Calculations on RuCaAsF [P4/nmm, #129] with r²SCAN yield an electrical resistivity due to phonon scattering at 300 K in the direction of highest conductivity, calculated with r²SCAN of 19.41 μΩ·cm.
Calculations on K3Cu3P2 (potassium copper phosphide) [R-3m, #166] with HSE yield a Heyd–Scuseria–Ernzerhof (HSE06) energy gap Eg of 2.09 eV.